First-principles data

According to r2SCAN shifted to the HSE06 gap, Sr2Re6S11 (R-3c) has a theoretical onset–gap separation (E_onset − E_gap) of 0.15 eV, an E_onset (direct absorption, α = 10/μm) of 2.66 eV, a direct-transition absorption coefficient α(589 nm) of 0.00 per μm and an ideal solar conversion efficiency of a 0.5 micron thick PV cell without phonon-assisted absorption of 15.8 %.
According to r2SCAN+rVV10, SrGdAgTe3 (Cmcm) has a max. atomic-sphere spin moment m_s of 7.03 μB and an energy of the lowest competing magnetic order relative to the lowest altermagnetic order of -0.5 meV per magnetic atom.
At the DFT-r2SCAN level, Hf3VRu2 (P4/mmm) shows a max. atomic-sphere spin moment m_s of 2.38 μB.
At the r2SCAN+rVV10 level, Cs4Y3ScTe8 (R-3m) shows a ΔE_hull of 7 meV/atom, an E_coh of 4.14 eV/atom, a crystallographic density D_x of 5.08 g/cm^3 and a formation energy with SOC of -1.612 eV/atom.
At the DFT-r2SCAN level, CaLaPd4Ga2 (P-6m2) shows a G-modulus of 29.7 GPa, a Young's modulus of 79.0 GPa, a Poisson's coefficient ν of 0.33, a crystallographic density D_x of 7.74 g/cm^3, a bulk modulus (K) of 72.1 GPa and a universal anisotropy factor A_U of 0.45.
According to DFT-r2SCAN, MgZr2Rh2 (P4/mbm) has a bulk modulus B of 136 GPa.
At the r2SCAN+U+rVV10 level, Fe2NbBr8 (C2/m) shows a c-axis hole mass m_h,c of 4.2 m_e.
According to DFT-r2SCAN, CeY3S6 (P21/m) has an electron density-of-states effective mass of 0.92 m_e, a conduction-band effective DOS at room temperature of 2.2e+19 cm^-3, an energy distance to the next-lowest conduction band with the same spin orientation of 0.29 eV, a m_h* (DOS) of 23 m_e, an effective density of states in the valence band at room temperature of 2.7e+21 cm^-3 and a valence-band separation E_v1 − E_v2 within the VBM spin channel of 0.01 eV.